Calculated properties

C15H10Cl2N4O2 [No. 2] by r2SCAN+rVV10 -> hole mass 4° off the a-axis 3.9 m_e, hole mass 5° off the (010) normal 34 m_e
RbBi2Cl7 [No. 65] by r2SCAN+rVV10 -> hole mass parallel to the c-axis 0.47 m_e, a-axis hole mass mh,a 0.69 m_e, mh* along b 0.72 m_e
RbPF6 [R-3m] by DFT-r2SCAN -> hole effective mass in the ab plane 10 m_e, hole mass parallel to the c-axis 7.0 m_e
NaH2SeI [No. 51] by r2SCAN+rVV10 -> hole mass parallel to the c-axis 0.61 m_e, mh* along b 1.6 m_e, a-axis hole mass mh,a 2.9 m_e
GaVMoO6 [No. 102] by r2SCAN+U -> hole effective mass in the ab plane 7.2 m_e, hole mass parallel to the c-axis 22 m_e
CuZnF5 [No. 15] by DFT-r2SCAN -> hole effective mass along [10−1] 0.96 m_e, mh* along b 4.4 m_e, hole effective mass along [101] 12 m_e
BiGaGeO5 [C2/c] by DFT-r2SCAN -> mh* along b 1.1 m_e, hole effective mass mh* at 20° from the (100) normal 1.2 m_e, m* of holes at 20° from the c-axis 8.3 m_e
I-copper tungsten sulfide by r2SCAN+rVV10 -> hole effective mass in the ab plane 1.1 m_e, hole mass parallel to the c-axis 1.7 m_e
Zr2Ni2InSb [No. 6] by DFT-r2SCAN -> mh* along b 0.53 m_e, mh* (18° from c*) 3.0 m_e, hole mass 18° off the a-axis 8.3 m_e
C2H12F5N6Sb [No. 12] by r2SCAN+rVV10 -> mh* along b 6.2 m_e, hole mass 2° off the a-axis 12 m_e, mh* (2° from c*) 32 m_e
C18H16O3 [P-1] by r2SCAN+rVV10 -> hole eff. mass (18° from [111]) 24 m_e, hole eff. mass (11° from [11−1]) 32 m_e
FrAgGeO3 [No. 12] by DFT-r2SCAN -> mh* along b 0.45 m_e, mh* (4° from c*) 4.8 m_e, hole mass 4° off the a-axis 17 m_e
ordered Sr0.5Ca0.5AgF3 [No. 14] by DFT-r2SCAN -> mh* along b 3.6 m_e, a-axis hole mass mh,a 8.9 m_e
SiH2Cl2 [No. 43] by r2SCAN+rVV10 -> hole mass parallel to the c-axis 1.3 m_e, mh* along b 1.6 m_e, a-axis hole mass mh,a 3.2 m_e
K2PbZn2S4 [No. 12] by r2SCAN+rVV10 -> mh* along b 0.61 m_e, m* of holes at 10° from the c-axis 0.95 m_e, hole effective mass mh* at 10° from the (100) normal 6.6 m_e
AlTe [R3m] by r2SCAN+rVV10 -> hole effective mass in the ab plane 1.4 m_e, hole mass parallel to the c-axis 0.17 m_e